Simulation summary

1. hexagonal lanthanum bromide(0001), 20.0 Å thick film: hybrid DFT (HSE06) surface energy 0.27 J/m2